Compound  Symmetry  Functional  Remark  Net magnetic moment [μB/atom]
Ba3FeO5  I422  r2SCAN  -  0.0
NaBiO3  R3c  r2SCAN  -  0.0
PbFCl-type calcium hydride chloride  -  HSE06  -  0.0
ScNbIn2  P4/mmm  r2SCAN  -  0.0
LiV2F7  P-1  r2SCAN+rVV10  the magnetic order is undecided  0.4
HfMn2Ge2  I4/mmm  r2SCAN  -  1.0
KTcO(PO4)  P4122  r2SCAN  -  0.0
K6TiTe4  P42/nmc  r2SCAN  the magnetic order is undecided  0.2
magnesium indium selenide  Cmcm  r2SCAN+rVV10  -  0.0
KAuBr2  Pa-3  r2SCAN  -  0.0
ordered Cs0.25Rb0.5Na0.25Br  Pmm2  r2SCAN+rVV10  -  0.0
NaAgBiO3  Pnn2  r2SCAN  -  0.0
CoRhAs  Pnma  r2SCAN  -  0.3
NiPtGe  Pnma  r2SCAN  -  0.0
TlLuHgSe3  P-1  rev-vdW-DF2  -  0.0
Am2O2(CN2)  P-3m1  r2SCAN  -  0.0